r2SCAN+U gives TmYCr₂O₈ (space group No. 22) an electron density of states mass of 5.8 m_e, an effective density of conduction states at 300 K of 3.5e+20 per cm³, a distance to the next conduction band of its spin of 0.26 eV, a distance to the conduction bottom of the other spin of 0.66 eV, a hole mass of 5.0 m_e and a hole density of states mass of 6.2 m_e.